Calculations on triclinic C3H10ClN3S (P-1) with r2SCAN+rVV10 yield a d_NN(H–N) of 1.03 Å, a d_NN(C–H) of 1.09 Å, a d_NN(C–N) of 1.18 Å, a d_NN(C–S) of 1.63 Å and a d_NN(H–Cl) of 2.14 Å.
With r²SCAN, we obtain for triclinic Ca4Co3C5 (P-1) a NN C–C separation of 1.30 Å, a d_NN(Co–C) of 1.82 Å and a d_NN(Ca–C) of 2.56 Å.
Calculations on monoclinic FrAg5Cl6 (C2/m) with r2SCAN+rVV10 yield a d_NN(Ag–Cl) of 2.47 Å and a d_NN(Fr–Cl) of 3.37 Å.
Calculations on orthorhombic Tb11Ni4In9 (Cmmm) with r²SCAN yield a d_NN(Tb–Ni) of 2.74 Å, a d_NN(Ni–In) of 2.94 Å and a d_NN(Tb–In) of 3.14 Å.
With r2SCAN+rVV10, we obtain for triclinic C10H6Te2 (P-1) a d_NN(C–H) of 1.08 Å, a NN C–C separation of 1.35 Å and a d_NN(C–Te) of 2.08 Å.
With r²SCAN, we obtain for AgAu6Sb (Fmmm) a NN Au–Au separation of 2.89 Å, a d_NN(Ag–Au) of 2.96 Å and a d_NN(Au–Sb) of 2.96 Å.
Calculations on rhombohedral Pb7PoBr12 (R-3) with r2SCAN+rVV10 yield a d_NN(Pb–Br) of 3.01 Å and a d_NN(Pb–Po) of 3.26 Å.
Calculations on monoclinic PaTiO4Cl (C2/m) with r²SCAN yield a d_NN(Ti–O) of 1.79 Å, a d_NN(Pa–O) of 2.10 Å and a d_NN(Pa–Cl) of 2.85 Å.